Simulation summary

compound	space group	functional	result
F₆MgSn	#148	r²SCAN+rVV10	ρ 4.22 g/cm^3; decomposition energy ΔEd (compound minus competing phases) -87 meV/atom; crystal binding energy relative to isolated atoms 4.51 eV atom⁻¹
BiInS	#12	optB86b-vdW	ρ 6.70 g/cm^3; decomposition energy ΔEd (compound minus competing phases) 51 meV/atom
S₄TaZr	#10	rev-vdW-DF2	ρ 5.38 g/cm^3; decomposition energy ΔEd (compound minus competing phases) 34 meV/atom; electronic DOS g(EF) 0.36 per eV per atom
InLa₂O₂	#139	r2SCAN	ρ 5.93 g/cm^3; decomposition energy ΔEd (compound minus competing phases) 20 meV/atom; crystal binding energy relative to isolated atoms 5.85 eV atom⁻¹
AsIn₁₅LiO₄₈Y₁₅	#1	HSE06	ρ 6.39 g/cm^3; decomposition energy ΔEd (compound minus competing phases) 78 meV/atom
Hg₂N₂Sc₃	#166	r²SCAN+rVV10	ρ 8.55 g/cm^3; decomposition energy ΔEd (compound minus competing phases) 22 meV/atom; crystal binding energy relative to isolated atoms 4.82 eV atom⁻¹; electronic DOS g(EF) 0.32 per eV per atom
Ti4N5	P-1	r2SCAN	ρ 4.72 g/cm^3; decomposition energy ΔEd (compound minus competing phases) 38 meV/atom; crystal binding energy relative to isolated atoms 6.47 eV atom⁻¹; electronic DOS g(EF) 0.24 per eV per atom
B₃₀Cd₃CsMg₆Ti₁₁Zn	#8	r2SCAN	ρ 4.05 g/cm^3; decomposition energy ΔEd (compound minus competing phases) 58 meV/atom; crystal binding energy relative to isolated atoms 5.57 eV atom⁻¹; electronic DOS g(EF) 0.17 per eV per atom